Calculated properties

triclinic Ga3Li2Mg6NaTe12 in P1, #1 by r2SCAN+rVV10 → volumetric mass density 4.20 g cm⁻³, energy relative to competing phases 76 meV atom⁻¹, atomisation energy per atom 3.06 eV/atom
monoclinic antimonic oxide (Sb2O5) in C2/c, #15 by r²SCAN → volumetric mass density 6.65 g cm⁻³, energy relative to competing phases -127 meV atom⁻¹, atomisation energy per atom 4.17 eV/atom [observed: density 6.7 g/cm³, cohesive energy 4.2 eV per atom]
tetragonal manganese aluminum (MnAl) in P4/nmm, #129 by r²SCAN → volumetric mass density 4.81 g cm⁻³, energy relative to competing phases 169 meV atom⁻¹, atomisation energy per atom 3.57 eV/atom, N(EF) 0.40 per eV per atom [observed: MnAl (τ (L1_0), P4/mmm): density 5.2 g/cm³]
orthorhombic LiO4RhSi in Pnma, #62 by r²SCAN → volumetric mass density 4.89 g cm⁻³, energy relative to competing phases 64 meV atom⁻¹, atomisation energy per atom 5.37 eV/atom
orthorhombic CdCuGeLiS2Se2 in Pmn21, #31 by r2SCAN+rVV10 → volumetric mass density 4.50 g cm⁻³, energy relative to competing phases 51 meV atom⁻¹, atomisation energy per atom 3.49 eV/atom, N(EF) 0.07 per eV per atom
tetragonal aluminium orthophosphate (AlPO4) in I41/a, #88 by r²SCAN → volumetric mass density 3.05 g cm⁻³, energy relative to competing phases 193 meV atom⁻¹, atomisation energy per atom 5.72 eV/atom [observed: AlPO4 (phase not stated): density 2.57 g/cm³ (single crystal)]
tetragonal intermetallic Au6PbSn in P4/nmm, #129 by r2SCAN+rVV10 → volumetric mass density 15.70 g cm⁻³, energy relative to competing phases 77 meV atom⁻¹, atomisation energy per atom 3.66 eV/atom, N(EF) 0.45 per eV per atom
triclinic K2Ni3O7 (potassium nickel oxide) in P-1, #2 by PBEsol → volumetric mass density 4.10 g cm⁻³, energy relative to competing phases 31 meV atom⁻¹
rhombohedral Li6WO6 (lithium tungsten oxide) in R-3, #148 by PBEsol → volumetric mass density 4.39 g cm⁻³
tetragonal GeMo2O6 in P42/mnm, #136 by r²SCAN → volumetric mass density 6.35 g cm⁻³, energy relative to competing phases 32 meV atom⁻¹, atomisation energy per atom 5.56 eV/atom
tetragonal NaInTe2 (sodium indium telluride) in I-42d, #122, nonmagnetic calculation by r2SCAN+rVV10 → volumetric mass density 4.38 g cm⁻³, atomisation energy per atom 2.89 eV/atom
tetragonal intermetallic Ta4W5 in I4/mmm, #139 by r²SCAN → volumetric mass density 18.13 g cm⁻³, energy relative to competing phases 12 meV atom⁻¹, atomisation energy per atom 8.06 eV/atom, N(EF) 0.63 per eV per atom
hexagonal O7Rb2Si3 in P63/mmc, #194 by r²SCAN → volumetric mass density 3.98 g cm⁻³, energy relative to competing phases 233 meV atom⁻¹, atomisation energy per atom 5.50 eV/atom
orthorhombic Cr3B2 (chromium boride) in Cmmm, #65 by r²SCAN → volumetric mass density 6.46 g cm⁻³, energy relative to competing phases 75 meV atom⁻¹, atomisation energy per atom 4.83 eV/atom, N(EF) 0.48 per eV per atom [observed: Cr3B2 (phase not stated): density 6.1 g/cm³]
Mg8Hf3BiN2 in P-3m1 by PBEsol → volumetric mass density 5.80 g cm⁻³, N(EF) 0.50 per eV per atom
rhombohedral Sc6S7 (scandium sulfide) in R-3, #148 by r2SCAN+rVV10 → volumetric mass density 3.33 g cm⁻³, energy relative to competing phases 81 meV atom⁻¹, atomisation energy per atom 5.75 eV/atom, N(EF) 0.39 per eV per atom
Sn(TeO3)2 in Pa-3 by r²SCAN → volumetric mass density 5.06 g cm⁻³, energy relative to competing phases 23 meV atom⁻¹, atomisation energy per atom 4.08 eV/atom
cubic HoPd3S4 (holmium palladium sulfide) in Pm-3n, #223 by r²SCAN → volumetric mass density 6.89 g cm⁻³, energy relative to competing phases 10 meV atom⁻¹, N(EF) 0.42 per eV per atom
hexagonal rhenium triboride (ReB3) in P-6m2, #187 by PBEsol → volumetric mass density 10.91 g cm⁻³, N(EF) 0.16 per eV per atom
triclinic As6Cr7FeS2Ti2 in P-1, #2 by PBEsol → volumetric mass density 6.80 g cm⁻³, energy relative to competing phases 102 meV atom⁻¹, N(EF) 0.42 per eV per atom
tetragonal rubidium perchlorate (RbClO4) in I41/amd, #141 by r2SCAN+rVV10 → volumetric mass density 3.25 g cm⁻³, energy relative to competing phases 23 meV atom⁻¹, atomisation energy per atom 3.00 eV/atom [observed: RbClO4 (Pnma): density 3.04 g/cm³ (298 K)]
orthorhombic hafnium carbodiimide (Hf(CN2)2) in Pbcn, #60 by r²SCAN → volumetric mass density 3.80 g cm⁻³, energy relative to competing phases 24 meV atom⁻¹, atomisation energy per atom 6.46 eV/atom
triclinic BiO2SSb in P-1, #2 by r2SCAN+D4 → volumetric mass density 6.75 g cm⁻³
monoclinic Y2Hf3N6 (yttrium hafnium nitride) in C2/m, #12 by r²SCAN → volumetric mass density 8.73 g cm⁻³, atomisation energy per atom 6.99 eV/atom
tetragonal intermetallic Ta18Ru7 in I4/mmm, #139 by r²SCAN → volumetric mass density 15.76 g cm⁻³, energy relative to competing phases 47 meV atom⁻¹, atomisation energy per atom 7.77 eV/atom, N(EF) 0.51 per eV per atom
triclinic BCu5GaGe5O18 in P1, #1 by r2SCAN+U → volumetric mass density 3.59 g cm⁻³, energy relative to competing phases 109 meV atom⁻¹
monoclinic Na2LiNbO4 (sodium lithium niobium oxide) in P2/c, #13 by r²SCAN → volumetric mass density 3.96 g cm⁻³, energy relative to competing phases 8 meV atom⁻¹, atomisation energy per atom 5.18 eV/atom
orthorhombic LaHfTaO6 (lanthanum hafnium tantalum oxide) in Pna21, #33 by r²SCAN → volumetric mass density 8.19 g cm⁻³, energy relative to competing phases -2 meV atom⁻¹, atomisation energy per atom 7.54 eV/atom
tetragonal CsNi25Sn5Te10 (cesium nickel tin telluride) in P4/mmm, #123 by r2SCAN+rVV10 → volumetric mass density 8.07 g cm⁻³, energy relative to competing phases 11 meV atom⁻¹, atomisation energy per atom 4.29 eV/atom, N(EF) 0.50 per eV per atom
cubic In5LiS4Se4 in F-43m, #216 by r2SCAN+rVV10 → volumetric mass density 5.00 g cm⁻³, energy relative to competing phases 1 meV atom⁻¹, atomisation energy per atom 3.55 eV/atom
orthorhombic AlGeInO5 in Pbam, #55 by r²SCAN → volumetric mass density 5.97 g cm⁻³, atomisation energy per atom 5.27 eV/atom
cubic intermetallic Sc2OsGa in Fm-3m, #225 by r²SCAN → volumetric mass density 8.39 g cm⁻³, energy relative to competing phases 63 meV atom⁻¹, atomisation energy per atom 5.33 eV/atom, N(EF) 0.48 per eV per atom